Computed values

| Formula | Method | Ti–O distance in the transition state, breaking bond [Å] | Imaginary frequency of the transition state (magnitude, rigid slab) [cm^-1] | Q_ads^TS (Bader, net) [e] | ΔE_ZPE‡ for the forward reaction [eV] |
|---|---|---|---|---|---|
| the reaction Ti(CH3C(CH3)O)* → Ti* + CH3C(CH3)O* on N/Ti-terminated TiN(100) | rev-vdW-DF2 | 3.25 | 79 | 0.49 | -0.04 |